Simulation summary

1. RaBe2P2 (I4/mmm), (100) surface, 11.3 Å film: DFT-HSE06 EA 3.18 eV
2. MgSnP (P4/nmm), (100) slab, film thickness 13.1 Å: DFT-r2SCAN calculated band gap 0.00 eV
3. BaPdAgZn, film, in (11-20) orientation,, roughly 9 Å in thickness, outermost Ag sites occupied by Au: DFT-PBEsol mean nearest-neighbor separation 2.719 Å, thickness d from the bottommost to the topmost atom 7.122 Å, nearest-neighbor distance between a substituted site and the rest of the film 2.613 Å
4. MnAsS4, neutral S antisite on the As site (S_As) in a sheet, cell size N_atoms = 36: DFT-HSE06 vacuum work function 5.69 eV
5. Zr3S2Se4 (P3m1), N substitutional on Se (N_Se) (site 4 of 4), 1 of 16 replaced: HSE06+D3(BJ) calculated maximum bandgap in the neighbourhood of the Fermi energy 0.854 eV, calculated energy separation between the highest filled and lowest empty states 0.000 eV
6. BaAu2GaAl (Cmme), Pt substitutional on Au (Pt_Au) (5-fold site), 1 of 12 replaced: DFT-PBEsol electronic DOS in a window of about ±0.4 eV centered on the Fermi energy 0.560 states/eV per atom
7. Zr2Zn3 (P4/mbm): DFT-HSE06 (remark: doubtful: it includes the strain energy of another functional's geometry) formation enthalpy -0.28 eV per atom
8. TiMn2S6, neutral S vacancy (next to 2 Mn and 1 Ti) in a sheet, 27-atom cell: DFT-HSE06 (remark: doubtful: the run may have ended in a false, metastable or unconverged electronic or spin state) EA 5.33 eV
9. CdHg2SeTe2 (Cmc2_1), (010) slab, film thickness 7.8 Å: HSE12s EA 4.06 eV
10. CuCd2GaS4 (I-42m): r2SCAN+D3(BJ) calculated band gap 0.97 eV
11. MgPtIn4 (I4/mcm), Al substituting for Pt, 1 in 4: DFT-PBEsol electronic DOS in a window of about ±0.4 eV centered on the Fermi energy 0.306 states/eV per atom
12. hexagonal tungsten disilicide, Sn substitutional on Si (Sn_Si), Sn doping level: 16.7%: r2SCAN+rVV10 calculated energy separation between the highest filled and lowest empty states 0.000 eV